First-principles data

When hexagonal La2O3 is calculated with PBEsol, the root-mean-square radius of the self-trapped hole is 2.0 Å and the hole self-trapping energy by the polaron equations is 0.39 eV.